Simulation summary

compound, symmetry, method, remark, "energy of mixing ΔE_mix (reference states: Bi2Si3S9 and Sb2Si3S9, both in space group P63/m) [meV atom⁻¹]"
Bi3SbSi6S18, #143, HSE06, doubtful: the cell and its end members may not have kept one structure, 1.112